Computed values

Calculations on NV⁻ in 3C-SiC with cap Ge, 1.3% ¹³C and 3.3% ²⁹Si with PBE (216 sites) and PyCCE yield a number of nuclear memories per center of 0.544, a T2* (Ramsey) of 0.754 µs and a T2^Hahn of 1.64 ms.